DFT results

crystal, symmetry, case, functional, result, expt.
triclinic Sc3CuO6, P-1, "(010) biaxial strain, ε = +3%", DFT-HSE06, calculated Eg (direct) 2.333 eV, -
tetragonal Ti2Pt2SnSi, P-4m2, -, DFT-HSE06, calculated Eg (direct) 1.500 eV; reciprocal of the direction-averaged inverse hole effective mass 0.663 m0, -
rhombohedral Ag3TeF, R3, -, DFT-HSE06, calculated Eg (direct) 1.709 eV, -
tetragonal Cs2SnCl2I2, I4/mmm, "(100) biaxial strain, ε = -0.8%", HISS+SOC, calculated Eg (direct) 2.072 eV; strain energy per atom 0.560 meV atom⁻¹; mean in-plane stress σ∥ (positive = tensile) -0.267 GPa, "unstrained Cs2SnCl2I2 (I4/mmm): optical gap 2.62 eV (powder, diffuse reflectance)"
rhombohedral In2Sb2S3Se3, R3m, -, optB88-vdW, calculated Eg (direct) 1.060 eV, -
InAl3As2SbP, Pm, -, HISS, calculated Eg (direct) 1.619 eV; reciprocal of the direction-averaged inverse hole effective mass 0.231 m0, -
ilmenite-type ZnGeO3, R-3, +3% biaxial strain in the (11-20) plane, DFT-PBEsol, calculated Eg (direct) 2.226 eV, -
Li2Ta2SeS3, P3m1, +0.75% uniaxial strain along [1-100], HISS, calculated Eg (direct) 1.742 eV, -